DFT results

| compound | space group | method | absorption of a small sphere in water (400 to 700 nm) [μm²/μm³] | absorption of a small sphere in water (700 to 1350 nm) [μm²/μm³] |
|---|---|---|---|---|
| Y-Cu-Ag compound Y$_2$CuAg | Fm$\bar{3}$m | r²SCAN | 32 | 7.1 |
| Zr-Ta-Pd compound Zr$_2$TaPd | P4/mmm | r²SCAN | 18 | 3.8 |
| ThNi$_2$Si$_2$ (thorium nickel silicide) | I4/mmm | r²SCAN | 17 | 7.8 |
| Cu$_5$AuGe (copper gold germanide) | Cmmm | r²SCAN | 23 | 3.4 |
| Mn3Ni7Ge2 | I4/mmm | r²SCAN | 15 | 5.4 |
| YMgSi | P-62m | r²SCAN | 10 | 5.1 |
| Y-Ag-Ga compound Y$_3$Ag$_2$Ga$_3$ | Cmcm | r²SCAN | 22 | 6.3 |
| AsRh$_2$Si | Pmc2$_1$ | r²SCAN | 9.8 | 3.2 |